{"compound": "SrMgPF", "space_group": "Pnma", "method": "r2SCAN", "theoretical bandgap energy [eV]": 1.74}
{"compound": "FeSbTe", "space_group": "P2_1/c", "method": "r2SCAN", "formation energy [eV per atom]": 0.02}
{"compound": "SrCoP", "space_group": "I4_1md", "method": "r2SCAN", "G [GPa]": 43, "tensile modulus [GPa]": 106}
{"compound": "KAuO2", "space_group": "Cmcm", "method": "HSE06", "theoretical minimum direct energy gap [eV]": 3.73}
{"compound": "La2TiNbO3N3", "space_group": "R3", "method": "r2SCANh", "cell volume per atom [Å³ per atom]": 12.8}
{"compound": "Ba3RuO5", "space_group": "C2/m", "method": "r2SCAN", "formation energy [eV per atom]": -2.41}
{"compound": "CsBiMoSe5", "space_group": "P3", "method": "r2SCAN", "formation energy [eV per atom]": -0.57}
{"compound": "Mg2ZnO3", "space_group": "Immm", "method": "r2SCAN", "compression modulus [GPa]": 175}
{"compound": "Mn4FeGe4", "space_group": "P-31m", "method": "the learned potential PET-OMATPES, at its own relaxed structure and not DFT's", "V0 (MLIP-relaxed structure) [Å³ per atom]": 14.25, "ML-potential energy of formation for structures optimised with the same potential [eV per atom]": -0.107, "MLIP energy above competing phases (MLIP-relaxed structures) [meV/atom]": 124}
{"compound": "CdGeP2 chalcopyrite", "system": "light: lamp, lifetime: 1, gap: HSE06, bands: semilocal", "method": "HSE06, with r2SCAN's spin-orbit correction", "theoretical absorber band gap in the cell [eV]": 1.67, "experiment": "band gap = 1.72 eV (chalcopyrite, 298 K, direct)"}
{"compound": "Y2O2Se", "space_group": "I4/mmm", "method": "r2SCAN+rVV10", "compression modulus [GPa]": 93}
{"compound": "LiPb4MnTa5S11", "space_group": "R3m", "method": "r2SCAN+rVV10", "spin-spiral energy gain over the lowest collinear state [meV per magnetic atom]": 38.1, "magnitude of the spin-spiral wave vector q [° per nm]": 357, "real-space periodicity of the spiral magnetic order [Å]": 10, "spin-spiral turn angle between the closest neighbors that turn, measured from collinear alignment [°]": 60}